Simulation summary

* free-standing (101) slab of nonpolar orthorhombic (Pbcn) Hf0.5Zr0.5O2 with 8 cation layers, indexed on a 4.9 × 5.7 × 5.2 Å cell, Hf and Zr in alternate planes, with 2 H2O taken up on each face per 41 Å² cell: r2SCAN+rVV10 (remark: not checked against measurements; it may have no barrier to the lower form; sensitive to the arrangement of H; only metastable) effective coordination number (ECN) in cation layer 7, counting from the face with higher E_vac 6.0, effective coordination number (ECN) in cation layer 8, counting from the face with higher E_vac 5.3
* freestanding ZrO2 membrane with (011) faces and 8 cation layers, derived from the polar oIII polymorph (Pca2_1), polar axis c, bare: r2SCAN+rVV10 (remark: not checked against measurements; it may have no barrier to the lower form; only metastable) effective coordination number in cation layer 7, counted from the positively polarized surface 6.1, effective coordination number in cation layer 8, counted from the positively polarized surface 5.2
* unsupported slab model of β-Ga2O3(010) built from 10 cation layers of the C2/m crystal, indexed on a 12.2 × 3.0 × 5.8 Å cell, with 2 × (3 O replaced by 2 N) on each face per 69 Å² cell: r2SCAN+rVV10 (remark: not checked against measurements; it may have no barrier to the lower form; only metastable) effective coordination number (ECN) in cation layer 7, counting from the face with higher E_vac 4.8, effective coordination number (ECN) in cation layer 8, counting from the face with higher E_vac 4.6, effective coordination number (ECN) in cation layer 9, counting from the face with higher E_vac 4.4, effective coordination number (ECN) in cation layer 10, counting from the face with higher E_vac 3.5